Crystal & System & Functional & Remark & Initial-state contribution to the O 1s binding energy shift from the average over O atoms in the defect-free film [eV] & Initial-state contribution to the O 1s binding energy shift, referenced to the same atom with no defect present [eV] \\
\hline
low-density a-InGaZnO4 (ρ = 5.24 g/cm³) & O atom (bonded to 1 In, 1 Ga and 1 Zn; 3.48 Å from the defect) at an O vacancy holding one H (charge -1; as H on metal; the missing O was bonded to 1 In and 2 Zn; nearest metals In at 1.7 Å, Zn at 1.8 Å, Zn at 1.9 Å, Zn at 2.5 Å and Zn at 3.2 Å) & r²SCAN & not checked against measurements; a learned potential made the glass; metals trap two of the electrons, and in HSE06 such forms are almost never as stable as charge +1; without the cell's charged background, about 0.2 eV higher per unit of positive charge; with the core hole its sign may differ & -0.47 & 0.03 \\